First-principles data

PBEsol predicts that ordered Hf$_{0.5}$Ti$_{0.5}$Zn in P4mm (on the lattice of HfTiAg2) (remark: doubtful: differences from other cells or methods may come from unequal k-meshes, smearings or other settings) has a lowest zone-center optical phonon frequency (negative if imaginary) of 110.5 cm-1. PBEsol predicts that In2SnS5 in P1 (on the lattice of In2SnSe5) has a lowest zone-center optical phonon frequency (negative if imaginary) of 40.40 cm-1. PET-OMAD-S+D3(BJ) (machine-learned potential) predicts that gamma-InSe in R3m (+4.5% shear strain between [1-100] and [0001]) has a lowest zone-center optical phonon frequency (negative if imaginary) of 37.18 cm-1. MACE-MPA-0 (machine-learned potential) gives ordered MnGeS$_{0.5}$Te$_{1.5}$ in R3m (remark: not the ground state) a lowest zone-center optical phonon frequency (negative if imaginary) of 30.18 cm-1.